DFT results

We ran hybrid DFT (HSE06) on the N_{O}–Y_{Hf} pair in monoclinic HfO₂ (P2₁/c, #14) (charge +3, spin 1/2, on the O site with 3 Hf at a mean 2.08 Å, about C1 symmetry, nucleus: Hf with 7 O at 2.03 to 2.49 Å, 3.41 Å from the atom with the most spin) (remark: the isotropic part lacks core polarization) and found that its isotropic component of the ¹⁷⁷Hf hyperfine tensor is 7.36 MHz and its axial part (A∥ − A_iso)/2 of the ¹⁷⁷Hf hyperfine tensor is 1.16 MHz.